Calculated properties

Within DFT-r2SCAN, an In atom (bonded to 5 O at 2.08 to 2.25 Å) in a-InGaZnO4 at a low density of 4.75 g/cm³ (quenched structure 7, no defects) (remark: such values missed their lab check, which had only other elements; a learned potential made the glass) is found to have a ¹¹⁵In NMR quadrupolar coupling parameter C_Q of 217 MHz and an asymmetry ηQ of the quadrupole coupling tensor of 0.73.